Q: What does r2SCAN+rVV10 give for Ba$_3$AsS in P2$_1$/m, #11?
A: The spin polarisation of current is 5 %.

Task: estimate the r2SCAN meta-GGA result for CaSr$_7$ in P$\bar{6}$m2, #187.
Answer: spin polarisation of current 85 %

Task: estimate the r2SCAN+rVV10 result for Ce$_2$RbSe$_6$ in Immm, #71.
Answer: spin polarisation of current 100 %

Task: estimate the r2SCAN meta-GGA result for Sr4IrBi in C2/c.
Answer: spin polarisation of current 19 %

Q: What does r2SCAN+U give for W$_2$InO$_2$F$_6$ in Cm, #8?
A: The spin polarisation of current is 100 %.